Formula; Symmetry; Case; Functional; Remark; Result
diamond cubic Si; #227; S_Si-C_i pair, charge +1, Cs symmetry, local vibrational mode: the 2nd highest of 2; PBEsol at r2SCAN's lattice; -; harmonic wavenumber (64-site cell, one k-point) 779 cm-1
a-SiO2 with 4.1 surface OH sites per nm²; -; "band of the C-C stretch of CH2 bonded to C and Si (mixed with the C-C stretch of CH3 bonded to C; rock of CH3 bonded to C; one mode per cell) at the reacting site after the step O-H* + Si(nPr)(OMe)3 → O-Si(nPr)(OMe)2* + MeOH, 1.5 nm² per periodic cell"; r2SCAN+rVV10; "such values missed their lab check in r2SCAN+rVV10; one small patch, and a learned potential made the glass; the product may have lower forms"; "harmonic wavenumber 911 cm-1; harmonic wavenumber with D in place of H 721 cm-1"
(0001) face of beta-Si3N4 carrying 6.0 NH2 sites and 6.0 NH sites per nm²; -; "band of the twist of NH2 bonded to Hf and Si (mixed with the N-N stretch of NH2 bonded to Hf and N; wag of NH2 bonded to Hf and N; the higher in wavenumber of 2 such; 2 modes per cell) at the reacting site after the step N-HfCl3* + N2H4 → N-HfCl2(NHNH2)* + HCl (earlier: HfCl4 binds at N-H and loses Cl as HCl), 1.5 nm² per periodic cell"; rev-vdW-DF2; "such values missed their lab check in r2SCAN+rVV10; the product may have lower forms"; harmonic wavenumber (intensity-weighted mean) 1009 cm-1
pristine Ru(0001); -; band of the skeletal bend at N bonded to two C, Ru and Ti (2 modes per cell) at the reacting site after the step Ti(NMe2)4 → Ti(NMe2)3* + NMe2*, 1.0 nm² per periodic cell; rev-vdW-DF2; "such values missed their lab check in r2SCAN+rVV10; the product may have lower forms"; harmonic wavenumber (intensity-weighted mean) 442 cm-1
4H-SiC; #186; Be_Si-F_i pair, 4H polytype, charge -1, C1 symmetry, local vibrational mode: the highest of 5, mainly a stretch of C-F; PBEsol at r2SCAN's lattice; may lie within the host's longitudinal optical band; harmonic wavenumber 974 cm-1
GaN(10-10), with one NH2 on each top Ga and one H on each top N; -; gain peak (mostly the umbrella of CH3 bonded to Si) in the infrared difference spectrum (after less before, reacting groups only, field normal to the surface, 20 cm-1 line width) of the step N-H* + SiMe3(NMe2) → N-SiMe3* + HNMe2, 1.0 nm² cell; r2SCAN+rVV10; the product may have lower forms; harmonic wavenumber 1261 cm-1
amorphous InGaZnO4 with 6.9 OH per nm²; -; "band of the bend of OH bonded to In and Zn (the lower in wavenumber of 2 such; one mode per cell) at the reacting site before the step O-H* + AlMe3 → O-AlMe2* + CH4, 1.2 nm² cell"; rev-vdW-DF2; "such values missed their lab check in r2SCAN+rVV10; one small patch, and a learned potential made the glass; less sure, as it couples to atoms that were held"; harmonic wavenumber 648 cm-1
aminated monoclinic HfO2(001) with surface densities of 3.8 bridging NH2/nm² and 3.8 bridging OH/nm²; -; band of the rock of NH2 bonded to two Hf (one mode per cell) at the reacting site after the step N-H* + MoO2Cl2 → N-MoO2Cl* + HCl, 1.1 nm² per periodic cell; rev-vdW-DF2; "such values missed their lab check in r2SCAN+rVV10; the product may have lower forms"; harmonic wavenumber 564 cm-1
cubic GaAs; -; O_As-H_i pair, charge +2, Cs symmetry, local vibrational mode: the highest of 5, mainly a stretch of O-H; HSE06 at r2SCAN's lattice; -; harmonic wavenumber (64-site cell, one k-point) 3692 cm-1
wurtzite ZnO; -; Ag_Zn-Si_Zn pair, charge +2, C1 symmetry, local vibrational mode: the highest of 4, mainly a stretch of O-Si; PBEsol at r2SCAN's lattice; its lab check passed, but had no case like this; harmonic wavenumber 865 cm-1